PtAs2 (space group Pa-3) | LDA | theoretical band-gap energy 0.16 eV [measured: band gap 0.55 eV]
KYHf₂O₆ (space group P4/mmm, No. 123) | r2SCAN | theoretical band-gap energy 3.61 eV
MoVS₃Te (space group P3m1, No. 156), +2.4% biaxial strain in the (0001) plane | PBE+D3(BJ) | theoretical band-gap energy 0.00 eV
Ta3SbO10 (space group Pm), +0.8% uniaxial strain along [100] | HSE06@PBE | theoretical band-gap energy 3.57 eV